Si₂Ge-back-bonded Ge dangling bond near the interface of SiO2 with strain-free Si0.25Ge0.75(001), 0.9 Å into the Si0.25Ge0.75 from interface 1, total charge 0, reaction: Ge• + H2O → Ge-OH + H by LC-ωPBE (remark: one path at one site in one model; the released atom ends up bonded, not free; the products have a lower arrangement; not checked against measurements) -> E_FS relative to neutral DB + H2O(g) 0.69 eV
gallium dangling bond back-bonded to three nitrogen atoms near the interface of SiO2 with the (1-100) surface of GaN, 0.7 Å into the GaN from interface 2, total charge 0, reaction: Ga• + H2O → Ga-OH + H by HSE06 (remark: one path at one site in one model; the end was held apart, and is no minimum; not checked against measurements) -> E_FS relative to neutral DB + H2O(g) 1.59 eV